Calculated properties

Within RPBE//r2SCAN+rVV10, the reaction 1/2 S2(g) → S(surface) on initially bare Rh(111), after adsorbing 16.1 S per nm² (0.75 nm² cell) (remark: r2SCAN+rVV10 missed its lab check; a rebuilt layer, which a real surface needn't reach; r2SCAN+rVV10's magnetism here may be an artefact) is found to have a mean reaction energy (from zero up to this coverage) of -1.44 eV and a mean reaction energy (from 12.1 per nm² up to this coverage) of -1.17 eV. borosilicate glass with four B for every 15 Si, containing one interstitial Rh atom (charge q = +2, EF − E_VBM = Eg/2, mean of the per-cell minimum-energy sites) was studied in HSE06 on r2SCAN geometries (remark: not checked against measurements; the glass is a bond-switching model), where its solution energy (against a free Rh atom) equals 1.02 eV. Within ωB97M-V with measured sublimation enthalpies and rev-vdW-DF2's formation energy of the solid, the reaction Ti(N(CH3)2)3Cp(g) + 8 Al(CH3)2Cl(g) + 9/2 H2(g) → Al3Ti(s) + AlCp(g) + 4 Al(CH3)Cl2(g) + 3 HCN(g) + 15 CH4(g) (remark: this method missed its lab check) is found to have a reaction enthalpy at 298 K of -2.56 eV. An interstitial Sb atom (Sbᵢ) in NbB₂ in #191 was studied in RPBE on r2SCAN geometries (remark: not checked against measurements; it pushes an atom of B off its site), where its solution energy (against bulk Sb) equals 13.41 eV. An O atom (bonded to 2 Ga and 1 Zn; 3.88 Å from the defect) at an O vacancy with one H 2.4 Å away (charge -1; as H on metal; the missing O was bonded to 3 Ga; the metals nearest to the vacant site are Ga at 1.5 Å, Ga at 1.7 Å, Ga at 2.1 Å, Ga at 3.1 Å and Zn at 3.4 Å) in gallium zinc oxide (amorphous, 5 Ga per 1 Zn) was studied in r2SCAN meta-GGA (remark: such values missed their lab check; a learned potential made the glass; metals trap two of the electrons), where its quadrupole coupling C_Q of ¹⁷O equals 5.82 MHz and its field-gradient asymmetry η equals 0.26. As replacing O (As_O) in monoclinic HfO₂ (threefold-coordinated O site, charge state +5, As relaxed off-site into an interstitial–vacancy-like configuration, free-carrier scattering neglected, directionally averaged) was studied in r2SCAN + T-matrix and Boltzmann transport (remark: this method missed its lab check on dopants that give free carriers; the defect's scattering is probably a little low; the host's anharmonic force constants fit less well than usual), where its threshold defect concentration (lowering the lattice thermal conductivity at 300 K by 10%) equals 1.5e+19 cm⁻³ and its threshold defect concentration (lowering the lattice thermal conductivity at 300 K by 50%) equals 2.3e+20 cm⁻³. An O atom (bonded to 1 In, 1 Ga and 2 Zn; 3.04 Å from the defect) at interstitial H (charge -1; as H on metal; nearest metals Zn at 1.7 Å, In at 1.8 Å, In at 2.8 Å, In at 2.8 Å and Ga at 3.4 Å) in amorphous In-Ga-Zn oxide (In:Ga:Zn = 3:1:2) was studied in HSE06 on r2SCAN geometries (remark: such values missed their lab check; a learned potential made the glass; usually not the lowest form at this charge), where its quadrupole coupling C_Q of ¹⁷O equals -2.22 MHz. A Ga atom (with a share of the trapped electrons; neighbours O at 1.86, 1.88 and 1.91 Å; nearest metal In at 2.76 Å; 1.31 Å from the defect) at an O vacancy with one H 3.9 Å away (charge -1; as H on metal; the missing O was bonded to 2 Ga and 1 Zn; the metals nearest to the vacant site are Ga at 1.3 Å, Ga at 2.1 Å, In at 2.1 Å, Ga at 3.3 Å and Ga at 3.4 Å) in amorphous In-Ga-Zn oxide (In:Ga:Zn = 1:2:1) was studied in r2SCAN ΔSCF (remark: not checked against measurements; a learned potential made the glass; metals trap two of the electrons, and in HSE06 such forms are almost never as stable as charge +1; without the cell's charged background, about 0.2 eV higher per unit of positive charge), where its core-level Ga 2p binding-energy shift (relative to its element's mean in the defect-free film) equals -0.52 eV. the gas-phase protolysis GaF3 + (CH3)2NNH2 → Ga(CH3N(CH3)NH)F2 + HF was studied in collision-limit rate theory on r2SCAN-D4//ωB97X-D3(BJ) (remark: the same calculation in ωB97M-V missed its lab check on rates; no saddle was found, and the real rate may be far lower; the pair may be trapped as a complex), where its log10 of an upper bound on the rate constant in cm³ molecule⁻¹ s⁻¹ (100 °C, high-pressure limit) equals -14.4, its log10 of an upper bound on the rate constant in cm³ molecule⁻¹ s⁻¹ (200 °C, high-pressure limit) equals -13.6, its log10 of an upper bound on the rate constant in cm³ molecule⁻¹ s⁻¹ (300 °C, high-pressure limit) equals -13.0 and its log10 of an upper bound on the rate constant in cm³ molecule⁻¹ s⁻¹ (400 °C, high-pressure limit) equals -12.6. a Ge dangling bond (backed by three Ge) with P in place of the Ge near the interface of GeO2 on Ge(001) (0.8 Å into the Ge from interface 1) was studied in r2SCAN meta-GGA (remark: one site in one model; not checked against measurements), where its passivation reaction energy (negative if exothermic) exchanging atoms with black P and Ge (Fermi level at mid-gap of Ge) equals -0.64 eV. Within ωB97M-V/C-PCM//B3LYP-D4, the wet chemical oxidation of the Si-Si bond of Si(SiH₃)F₂-SiH₃ (Si cluster model) with aqueous H₂O₂ (1 further explicit water, etchant at 1 mol/L, an alternative to the lowest path found, one-step oxidation) (remark: this method missed its lab check) is found to have a Gibbs energy barrier at 25 °C (largest rise from the reactants or any minimum reached first) of 126.7 kJ/mol. Within RPBE//rev-vdW-DF2, Mo((CH₃)₃CN)2Cl₂* → Mo((CH₃)₃CN)2Cl* + Cl* over Mo(110) at 14.3 preadsorbed Al per nm² (supercell area of 1.75 nm²) (remark: an adsorbed state may be short-lived; it may split as it lands; the top lies below the separated reactants or products) is found to have an activation barrier from the adsorbed reactant of -0.12 eV.